DFT results

When tetragonal Rb₂AgAuH₆ (I4/mmm, no. 139) is calculated with LAK, the theoretical band gap is 2.58 eV.
We ran r²SCAN on cubic NaSrAs (F4̄3m, no. 216) and found that its theoretical band gap is 1.79 eV.
When monoclinic RhPt₂Cu₈ (C2/m, no. 12) is calculated with HSE, the theoretical band gap is 0.00 eV.
When trigonal Ti₆In₂O (P3̄m1, no. 164) is calculated with HSE, the theoretical band gap is 0.00 eV.
When monoclinic TaPtGe (P2₁/m, no. 11) is calculated with HSE, the theoretical band gap is 0.00 eV.
We ran HSE06+D3 on a sheet of monoclinic Sn₂TeSe₆ (C2/m, no. 12) (1-layer) and found that its theoretical band gap is 1.08 eV.
We ran HSE on a hexagonal RaO(112̄0) slab (P6₃/mmc, no. 194) (3.9 Å thick) and found that its theoretical band gap is 1.90 eV.
We ran HSE06+D3 on a sheet of triclinic ordered ReSe₀.₅Te₁.₅ (P1̄, no. 2) (1-layer) and found that its theoretical band gap is 1.56 eV.
We ran HSE on a tetragonal SrAuBi₂(100) slab (P4/nmm, no. 129) (7.1 Å thick) and found that its theoretical band gap is 0.00 eV.
When orthorhombic Zr₃Ti₂NbSn₂Pb (Amm2, no. 38) is calculated with HSE03+SOC, the theoretical band gap is 0.00 eV.
We ran HSE on an orthorhombic Ir₂Si(100) slab (Pnma, no. 62) (5.3 Å thick) and found that its theoretical band gap is 0.00 eV.
We ran HSE on monoclinic Ti₄Co₃Pt (C2/m, no. 12) and found that its theoretical band gap is 0.00 eV.
We ran GW (G0W0 from r²SCAN) on Sn2PtS6 (C2/m) and found that its theoretical band gap is 2.44 eV.
When the (110) surface of Ti4MoNi (P4/mmm) (6.6 Å film) is calculated with GGA-PBEsol, the theoretical band gap is 0.00 eV.
We ran HSE on a monoclinic Pd₆ZnIn₅(010) slab (C2/m, no. 12) (20.5 Å thick) and found that its theoretical band gap is 0.00 eV.
When an orthorhombic FePd₃Cu(001) slab (Cmcm, no. 63) (7.7 Å thick) is calculated with DFT-LDA, the theoretical band gap is 0.00 eV.